DFT results

amorphous InGaZnO4 quenched at 270 K/ps, O atom (bonded to 1 In and 3 Zn; 3.60 Å from the defect) at interstitial H (charge -1; as H on metal; nearest metals Zn at 1.6 Å, Ga at 2.4 Å, Ga at 2.6 Å, Zn at 3.3 Å and Zn at 3.4 Å) by HSE06 on r2SCAN geometries (remark: such values missed their lab check; a learned potential made the glass; usually not the lowest form at this charge; includes a lasting rearrangement of the glass) -> quadrupole coupling C_Q of ¹⁷O 1.94 MHz